crystal, space group, system, functional, remark, result
α-cristobalite SiO2(101) with 4.9 single silanols per nm², -, "band of the O-H stretch of OH bonded to Hf (the highest in wavenumber of 3 such; one mode per cell) at the reacting site after the step O-Hf(C5H5)(OH)2* + H2O → O-Hf(OH)3* + CpH (earlier: HfCp(NMe2)3 binds at O-H and loses NMe2 as HNMe2, then H2O replaces the grafted group's NMe2 with OH, releasing HNMe2 (twice)), 1.6 nm² cell", rev-vdW-DF2, such values missed their lab check in r2SCAN+rVV10; the product may have lower forms, ν̃_harm 3815 1/cm
uncovered hexagonal La2O3(0001), -, "band of the antisymmetric C-H stretch of CH3 bonded to N (the lower in wavenumber of 2 such; one mode per cell) at the reacting site after the step SiMe3(NMe2) → SiMe3* + NMe2*, supercell cross-section 1.2 nm²", PBEsol, such values missed their lab check in r2SCAN+rVV10; the product may have lower forms, ν̃_harm 2880 1/cm
bare beta-Si3N4 (0001), -, "band of the Si-C stretch of CH3 bonded to two Si (one mode per cell) at the reacting site after the step SiMe3(NMe2) → SiMe3* + NMe2*, supercell cross-section 1.5 nm²", r2SCAN+rVV10, "such values missed their lab check in r2SCAN+rVV10; the product may have lower forms; less sure, as it couples to atoms that were held", ν̃_harm 628 1/cm
"NH2/H-terminated Si(100)-(2×1) (one of each per dimer, all NH2 on the same side of the dimer row)", -, "band of the symmetric Si-C stretch of CH3 bonded to Si (one mode per cell) at the reacting site after the step N-H* + SiMe3(NMe2) → N-SiMe3* + HNMe2, supercell cross-section 1.2 nm²", rev-vdW-DF2, the product may have lower forms, ν̃_harm 577 1/cm
clean Mo(110), -, "band of the wag of H bonded to Mo and Si (one mode per cell) at the reacting site before the step Cl* + SiH3* → SiH3Cl (earlier: SiH3Cl dissociates at its bond to Cl), supercell cross-section 1.1 nm²", rev-vdW-DF2, such values missed their lab check in r2SCAN+rVV10, ν̃_harm 349 1/cm
bare a-InGaZnO4 (amorphous InGaZnO4) surface, -, "band of the antisymmetric deformation of CH3 bonded to two Zn (2 modes per cell) at the reacting site after the step AlMe2* → AlMe* + Me* (earlier: AlMe3 monomer dissociates at its bond to Me), supercell cross-section 1.2 nm²", r2SCAN+rVV10, "such values missed their lab check in r2SCAN+rVV10; one small patch, and a learned potential made the glass; the product may have lower forms", harmonic vibrational frequency (intensity-weighted average) 1443 1/cm; harmonic vibrational frequency upon H-to-D isotopic substitution 1042 1/cm
otherwise H-terminated Ge(001)-2×1, -, "band of the antisymmetric stretch of H bonded to B and Ge (mixed with the symmetric stretch of H bonded to B and Ge; one mode per cell) at the reacting site after the step B2H6(g) → BH3* + BH3(g) (at the two atoms of one dimer (bare Ge and bare Ge)), supercell cross-section 2.6 nm²", rev-vdW-DF2, the product may have lower forms, ν̃_harm 1565 1/cm
bare Ru(0001), -, "band of the C-O stretch of CO bonded to W (the higher in wavenumber of 2 such; one mode per cell) at the reacting site after the step W(CO)6 → W(CO)5* + CO*, 1.0 nm² cell", r2SCAN+rVV10, such values missed their lab check in r2SCAN+rVV10; the product may have lower forms, ν̃_harm 2106 1/cm
monoclinic ZrO2, P21/c, "N on O's site next to Y on Zr's site, charge +4, at a 3-fold site of O, C1 symmetry, local vibrational mode: the highest of 3, mainly a stretch of O-N", RPBE at r2SCAN's lattice, "its lab check passed, but had no case like this; the structure may be metastable in r2SCAN", ν_harm 1296 1/cm
Cu2O, Pn-3m, "N on O's site next to a vacancy of O, charge -1, Cs but nearly C3v symmetry, local vibrational mode: the 2nd highest of 3", HSE06 at r2SCAN's lattice, "its lab check passed, but had no case like this; the structure may be metastable in r2SCAN", ν_harm 697 1/cm
GaAs, -, "carbon interstitial defect (C(i)), charge 0, Cs but nearly C2v symmetry, local vibrational mode: the 2nd highest of 2", HSE06 at r2SCAN's lattice, the ground state's spin is unsure, "harmonic vibrational frequency (64-site supercell, single k-point) 710 1/cm"
2H-WSe2, -, "hydrogen-molybdenum pair (H(i)–Mo(W)), 2H polytype, at the measured lattice, charge +1, Cs symmetry, local vibrational mode: the 2nd highest of 3 found about its light atoms", r2SCAN, -, ν_harm 1346 1/cm; harmonic frequency with the defect's H replaced by D 954 1/cm
wurtzite GaN, P63mc, "Li on Ga's site next to Sc on Ga's site, charge -2, Cs symmetry, local vibrational mode: the highest of 9, mostly of atoms other than the defect's Li", HSE06 at r2SCAN's lattice, may lie within the host's longitudinal optical band, ν_harm 768 1/cm
HfO2, Pca21, "Y on Hf's site next to interstitial H, charge -2, C1 symmetry, local vibrational mode: the 2nd highest of 3", HSE06 at r2SCAN's lattice, -, "harmonic vibrational frequency (96-site supercell, single k-point) 1261 1/cm"
beta-SiC, -, "carbon-carbon pair (CSi–CSi), 3C polytype, charge +2, Cs symmetry, local vibrational mode: the 3rd highest of 6", r2SCAN, the structure may be metastable in r2SCAN; may lie within the host's longitudinal optical band, ν_harm 1000 1/cm; harmonic frequency with both ¹²C atoms of the defect replaced by ¹³C 980 1/cm
"hydroxylated α-Al2O3(0001), with 15.3 bridging OH per nm²", -, "band of the antisymmetric Al-O stretch of OH bonded to two Al (mixed with the bend of OH bonded to two Al; one mode per cell) at the reacting site before the step O-H* + (O)2HfCl2* → (O)3HfCl* + HCl (earlier: HfCl4 binds at O-H and loses Cl as HCl, then the grafted group loses Cl as HCl to another O-H), 1.4 nm² cell", r2SCAN+rVV10, "such values missed their lab check in r2SCAN+rVV10; less sure, as it couples to atoms that were held", ν̃_harm 617 1/cm